Simulation summary

| Compound | Space group | Method | Result |
|---|---|---|---|
| Li2Ba2SbAs | P-6m2 | r2SCAN | density 4.526 g/cm³; mean distance to the nearest neighbour 3.006 Å; lattice constant a 4.774 Å; lattice constant c 9.022 Å; mean distance from the Sb site to its 3 nearest neighbours 2.756 Å |
| Hf₂GaP | P6₃/mmc, no. 194 | r2SCAN | density 10.01 g/cm³; mean distance to the nearest neighbour 2.614 Å; lattice constant a 3.551 Å; lattice constant c 13.90 Å; mean distance from the P site to its 6 nearest neighbours 2.534 Å |
| La2AgGa3 | Cm | r2SCAN | density 7.075 g/cm³; mean distance to the nearest neighbour 2.811 Å; lattice constant a 10.79 Å; lattice constant b 4.681 Å; lattice constant c 7.716 Å; β of the conventional cell 134.2 ° |
| MoPd6Al | P4/mmm | r2SCAN | density 10.73 g/cm³; mean distance to the nearest neighbour 2.748 Å; lattice constant a 3.889 Å; lattice constant c 7.787 Å; mean distance from the Pd site to its 12 nearest neighbours 2.751 Å |
| AuPt | Pmmn, no. 59 | r2SCAN | density 19.83 g/cm³; mean distance to the nearest neighbour 2.811 Å; lattice constant a 2.839 Å; lattice constant b 3.939 Å; mean distance from the Pt site to its 11 nearest neighbours 2.825 Å |
| ScSbO₄ | I4₁/a, no. 88 | HSE06 | density 5.750 g/cm³; mean distance to the nearest neighbour 1.938 Å; lattice constant a 5.001 Å; lattice constant c 10.65 Å; mean distance from the Sc site to its 8 nearest neighbours 2.232 Å |
| Ta2Au | Fmmm | r2SCAN | density 17.62 g/cm³; mean distance to the nearest neighbour 2.820 Å; lattice constant a 3.660 Å; lattice constant b 4.290 Å; lattice constant c 13.41 Å; mean distance from the Au site to its 12 nearest neighbours 2.936 Å |
| SnGe₃O₈ | R3̄, no. 148 | HSE06 | density 7.044 g/cm³; mean distance to the nearest neighbour 1.899 Å; lattice constant a 6.923 Å; lattice constant c 7.916 Å; mean distance from Sn to its 6 nearest neighbours 2.097 Å; mean distance from Ge to its 6 nearest neighbours 1.913 Å |
| ZnTlAs₃O₆ | R3, no. 146 | HSE06 | density 4.845 g/cm³; mean distance to the nearest neighbour 1.847 Å; lattice constant a 9.449 Å; lattice constant c 7.853 Å; mean distance from the Zn site to its 3 nearest neighbours 1.966 Å |
| TiNb₂Mn | Immm, no. 71 | r2SCAN | density 7.621 g/cm³; mean distance to the nearest neighbour 2.651 Å; lattice constant a 3.148 Å; lattice constant b 4.411 Å; lattice constant c 9.059 Å; mean distance from the Ti site to its 14 nearest neighbours 2.921 Å |
| HfPtSSe₃ | Pm, no. 6 | r²SCAN+D3(BJ) | density 7.938 g/cm³; mean distance to the nearest neighbour 2.492 Å; lattice constant a 5.973 Å; lattice constant b 3.687 Å; lattice constant c 6.103 Å; β of the conventional cell 90.64 ° |
| Au₂ZnSiS₄ | Pmn2₁, no. 31 | r2SCAN | density 6.045 g/cm³; mean distance to the nearest neighbour 2.218 Å; lattice constant a 7.429 Å; lattice constant b 7.087 Å; lattice constant c 6.424 Å; mean distance from the Au site to its 4 nearest neighbours 2.608 Å |